First-principles data

Task: estimate the optB88-vdW//rev-vdW-DF2 result for Al/Ru-terminated RuAl(110) with adsorbed CH2CH (remark: the same calculation in rev-vdW-DF2 missed its lab check; some starts fell apart, so it may be short-lived).
Answer: E_f (vs. CH4(g), H2(g)) 1.51 eV

Q: What does rev-vdW-DF2 give for CH2OH adsorbed on Rh(211) precovered with 1.7 acac per nm² (1.78 nm² cell, acac: acetylacetonate) (remark: this method missed its lab check on clean surfaces)?
A: The reaction energy to form it from the gases CH4, H2O and H2 is 0.59 eV.